DFT results

DFT (r2SCAN) run on Eu3V2O8 (space group C2) finished: formation energy per atom = -3.10 eV atom⁻¹
hybrid DFT (HSE06) run on TlBiSeCl2 (space group Cmcm, No. 63) finished: calculated VBM–CBM gap = 0.99 eV
r2SCAN shifted to the HSE06 gap run on LiEu2(CN2)Br3 (space group Fd-3m, No. 227) finished: direct optical absorption onset E_onset at 10 μm⁻¹ = 3.72 eV, optical absorption coefficient for vertical transitions at a wavelength of 589 nm = 0.00 per μm, η_max of an ideal 0.5 μm thick solar cell (direct transitions only) = 3.0 %
hybrid DFT (HSE06) run on ordered CsLiTe0.5Se0.5 (space group P4mm, No. 99) finished: calculated VBM–CBM gap = 3.09 eV
DFT (r2SCAN) run on TlCm3O6 (space group Cmc2_1, No. 36) finished: shortest Tl–O distance = 2.09 Å, dNN(Cm–O) = 2.32 Å
DFT (r2SCAN) run on Co5Ir (space group C2/m, No. 12) finished: modulus of the Co atomic spin moment with SO coupling = 2.09 μ_B, modulus of the Ir atomic spin moment with SO coupling = 0.80 μ_B, net μ_spin (SOC) = 10.73 μB per formula unit
DFT (r2SCAN) run on MgCoRhGa (space group F-43m) finished: modulus of rigidity (G) = 79.7 GPa, modulus of elasticity in tension = 200 GPa, ν = 0.26, crystallographic density Dx = 7.90 g/cm³, bulk modulus under hydrostatic loading = 137 GPa, universal anisotropy index A^U = 0.40
r2SCAN+U run on Rb2NpO2Cl4 (space group C2/m) finished: modulus of the Np atomic spin moment with SO coupling = 0.74 μ_B, net μ_spin (SOC) = 0.92 μB per formula unit
DFT (r2SCAN) run on PdIn4Ga (space group I4_1/amd, No. 141) finished: product of resistivity and electron mean free path along the least favourable axis = 14.5 ×10⁻¹⁶ Ω m²
r2SCAN+U run on NaNiHP2O7 (space group P-1, No. 2) finished: TN = 11 K, MFA critical temperature Tc = 16 K, TCW = -8.5 K, energy span of the magnon dispersion = 5.0 meV, maximum magnon velocity = 2.2 km s⁻¹, slowest spin-wave velocity vsw = 0.97 km s⁻¹
r2SCAN+U run on K3YPu2O9 (space group C2) finished: shortest Pu–O distance = 1.94 Å, shortest Y–O distance = 2.17 Å, shortest K–O distance = 2.87 Å
DFT (r2SCAN) run on TlAlIrO6 (space group P-31c, No. 163) finished: mean net atomic charge of Tl from Bader analysis = 1.74 e, mean net atomic charge of Al from Bader analysis = 2.59 e, mean net atomic charge of Ir from Bader analysis = 2.29 e, mean net atomic charge of O from Bader analysis = -1.10 e
DFT (r2SCAN) run on Sc2CoPdC (space group P4/mmm, No. 123) finished: Sc-site Vzz = -7.12 ×10²¹ V/m², Sc-site field-gradient asymmetry parameter = 0.21, modulus of the scandium nuclear quadrupole coupling e²Qq/h = 37.9 MHz, max. NQR freq. (Sc) = 8.08 MHz, Co-site Vzz = -8.80 ×10²¹ V/m², Co-site field-gradient asymmetry parameter = 0.00
DFT (r2SCAN) run on zinc-blende beryllium selenide finished: Pugh's ductility index (B/G) = 1.40, longitudinal sound velocity vL = 6.05 km s⁻¹, transverse acoustic velocity = 3.66 km s⁻¹, average acoustic velocity = 4.05 km s⁻¹, Debye temperature (ΘD) = 467 K, κ_min = 1.1 W m-1 K-1
DFT (r2SCAN) run on CaYNi8C2 (space group P6/mmm) finished: C11 = 236 GPa, C12 = 148 GPa, C13 = 102 GPa, C33 = 335 GPa, C44 = 61.0 GPa
r2SCAN+rVV10 run on La4Sb3N2 (space group C2/m, No. 12) finished: free-carrier plasma frequency = 1.85 eV, rms electron group velocity at EF = 2.65 ×10⁵ m/s, ρλ = 44.4 ×10⁻¹⁶ Ω m², minimum plasma frequency = 1.13 eV, maximum Drude plasma frequency = 2.60 eV, ρλ product along the best axis = 27.8 ×10⁻¹⁶ Ω m²